PET-MAD-S 1.6 (machine-learned potential) predicts that Ta2MoSi2C5 in P3m1 has a modulus of rigidity (Hill average) of 88.02 GPa, an E_Hill of 231.6 GPa, a C11 of 337.8 GPa, a C12 of 102.8 GPa, a C13 of 161.3 GPa and a C33 of 372.7 GPa.
LDA gives the CsYSnCl₆ (112̄0) surface in P312 (7.2 Å thin film) an electron affinity χ of 3.09 eV.
PBEsol predicts that ZrTaC2 in C2/m has a mean density of states in a window of roughly ±0.2 eV centred on EF of 0.276 states/eV per atom.
MS0 gives substitutional Ru on the Fe site (RuFe) (site 1 of 4) in Fe₇Co in P4/mmm (substituted fraction x = 1/28) a mean density of states in a window of roughly ±0.4 eV centred on EF of 0.580 states/eV per atom, a spin polarisation in the vicinity of the Fermi level of 28.55 %, a total magnetic moment per cell of 68.36 Bohr magnetons and a maximum local spin moment of 2.619 Bohr magnetons.
r2SCAN gives RuCo₃Ni₃ in I4mm a magnetization M of 1.14 μB/atom.
PBEsol gives the RhSbS (001) surface in P2₁3 (9.0 Å thin film) an electron affinity χ of 4.76 eV.
r2SCAN+SOC predicts that substitutional Sn on the Al site (SnAl) (site 1 of 3) in MgLa₂Zn₃Al₄ in C222 (substituted fraction x = 1/12) has a mean density of states in a window of roughly ±0.4 eV centred on EF of 0.308 states/eV per atom.
LDA gives substitutional Cr on the Zn site (CrZn) in wurtzite zinc telluride (substituted fraction x = 1/18) a total magnetic moment per cell of 4.002 Bohr magnetons and a maximum local spin moment of 3.550 Bohr magnetons.
r2SCAN+D3(BJ) predicts that the scandium orthoaluminate perovskite (100) surface (10.4 Å thin film) has an electron affinity χ of 2.94 eV.
r2SCAN predicts that a neutral Au vacancy defect (VAu) (next to 1 Ag, 5 Au, 3 In and 1 Sb) in Au₆AgIn₂Sb in Cm (supercell size: 30 atoms) has a mean outward relaxation of the nearest neighbours around the defect of -0.166 Å and a largest atomic shift in the host crystal of 0.508 Å.
HSE06 gives Zr substituting for La in LaFe in R-3m (1 in 14) a mean density of states in a window of roughly ±0.4 eV centred on EF of 0.722 states/eV per atom, a spin polarisation in the vicinity of the Fermi level of -15.37 %, a total magnetic moment per cell of 26.16 Bohr magnetons and a maximum local spin moment of 2.735 Bohr magnetons.
r2SCAN gives Mg₂La₃Al₇ in R3̄m a length of lattice vector a of 5.775 Å and a lattice parameter c of 27.47 Å.
r2SCAN predicts that Ir substituting for Pt (site 3 of 3) in V4Pt5Pd in P4/mmm (20% Ir) has a length of lattice vector a of 2.710 Å, a lattice parameter c of 19.33 Å, an average of the 12 shortest interatomic distances from the doping site of 2.670 Å and a lattice volume change on a per-atom basis of -0.418 %.
HSE12 predicts that Te substituting for P in La8P3NS3 in R-3m (1 in 6) has a mean density of states in a window of roughly ±0.4 eV centred on EF of 0.501 states/eV per atom.
r2SCAN gives the Fe₃AlGe (101̄1) surface in R3̄m (4.2 Å thin film) a mean density of states in a window of roughly ±0.2 eV centred on EF of 0.613 states/eV per atom, a spin polarisation in the vicinity of the Fermi level of -18.88 % and a maximum local spin moment of 2.738 Bohr magnetons.
HSE03 gives TmAuSn in F-43m a calculated energy band gap of 0.00 eV.
mBJ gives CaZrNbVO8 in I-4m2 an electron band mass of 1.07 m0.
r2SCAN+SOC predicts that substitutional Pb on the Si site (PbSi) in Nb₅Cu₄Si₄ in I4/m (substituted fraction x = 1/12) has a mean density of states in a window of roughly ±0.4 eV centred on EF of 0.326 states/eV per atom.
HSE03 gives the (001) surface of Nb2W in I4/mmm (19.4 Å film) a calculated energy band gap of 0.00 eV.
PBEsol predicts that a (001)-oriented film of CoNi₂ (~12 Å thick ({111} of the parent cubic lattice), outermost Ni replaced by Cu) has a magnetization M of 0.84 μB/atom.
PBEsol+D3 gives the barium trisulfide (010) surface in Aea2 (8.6 Å thin film) a surface energy per unit area of 0.42 J/m2.
LDA+SOC predicts that the (11-20) surface of BeHgS2 in R3m (5.6 Å film) (remark: doubtful: it includes the strain energy of another functional's geometry) has a surface energy per unit area of 0.39 J/m2.
r2SCAN predicts that the TiNb₂B₂ (100) surface in P4/mbm (12.2 Å thin film) has a mean density of states in a window of roughly ±0.2 eV centred on EF of 0.766 states/eV per atom.
HSE06 gives MgZn₃SSe₃ in Cm a calculated lowest direct bandgap of 2.744 eV.
LAK gives a neutral Ru interstitial in RuNiAl12 in Amm2 (28-atom cell) a mean density of states in a window of roughly ±0.4 eV centred on EF of 0.348 states/eV per atom.
r2SCAN gives the (100) surface of Y5Bi4Se in I4/m (19.4 Å film) a calculated energy band gap of 0.00 eV.
PBEsol gives the HfZrSbAs (112̄0) surface in P3̄m1 (5.8 Å thin film) a mean density of states in a window of roughly ±0.2 eV centred on EF of 0.479 states/eV per atom.
HSE06 gives the Sc₆Ir₅Pt (010) surface in Cmmm (19.9 Å thin film) a vacuum work function of 4.00 eV.
PBEsol+D3(BJ) gives the (11-20) surface of InGaAlAs3 in P3m1 (10.3 Å film) (remark: doubtful: it includes the strain energy of another functional's geometry) a surface energy per unit area of 0.93 J/m2.
rVV10 predicts that an isolated sheet of Ag₂HfCl₆ in P3̄1m (3 layers thick) has a cleavage energy of 0.25 J/m2.
PET-OMat-S (machine-learned potential) gives Zr₅TeS₃ in Cm a polycrystalline transverse sound velocity of 2.719 km s⁻¹ and a Debye temperature ΘD from the average sound velocity of 324.0 K.
mBEEF gives a neutral Sb vacancy defect (Va_Sb) in Ti₆VSb₂ in P6̄2m (supercell size: 27 atoms) a mean density of states in a window of roughly ±0.4 eV centred on EF of 1.093 states/eV per atom.